Calculated properties

* Ca$_2$NbIr$_4$Ge$_3$ [P-4m2]: r²SCAN ε″ (interband, 0.5 eV) 27, ε″ (interband, 0.75 eV) 31, ε″ (interband, 1 eV) 17, ε″ (interband, 1.25 eV) 19, ε″ (interband, 1.5 eV) 20, ε″ (interband, 2 eV) 17
* Sc$_3$NiIr$_2$ [P4/mmm]: r²SCAN ε″ (interband, 3 eV) 7.9, ε″ (interband, 5 eV) 16
* ScHf$_2$Ag [Pmma]: r²SCAN ε″ (interband, 3 eV) 13, ε″ (interband, 5 eV) 5.5
* YPdPt [Cmcm]: r²SCAN ε″ (interband, 0.5 eV) 38, ε″ (interband, 0.75 eV) 43, ε″ (interband, 1 eV) 29, ε″ (interband, 1.25 eV) 24, ε″ (interband, 1.5 eV) 22, ε″ (interband, 2 eV) 15